Calculated properties

According to ωB97X-D3(BJ), gaseous AsCl2(NEtMe) (name: dichloro(ethylmethylamino)arsine) has a shortest As-Cl distance (center to ligand) of 2.171 Å, a longest As-Cl distance (center to ligand) of 2.205 Å, a As-N distance of 1.797 Å, a Cl-As-Cl angle of 97 degrees, a smallest Cl-As-N angle of 99 degrees and a largest Cl-As-N angle of 101 degrees.